Calculated properties

β-tin, (1 1 0) surface, thickness t = 10.3 Å / MACE-MPA-0 (machine-learned potential) / surface energy: 0.46 J/m2; vs lab value: Sn (I41/amd): mean surface energy = 0.68 J/m² (at the melting point)
Lu3GaO6 in R-3, Pb_Ga (site 2 of 2), 1 out of 4 / r2SCAN meta-GGA / net spin moment of the cell: 1 μB / largest spin moment on one atom: 0.160 μB
SnGeSTe in R3m, (11-20) surface, thickness t = 6.2 Å / DFT-LDA / electron affinity: 4.37 eV
In2AlSb3 in I-4m2, (1 0 0) surface, thickness t = 4.6 Å / GGA-PBE / calculated band gap: 1.05 eV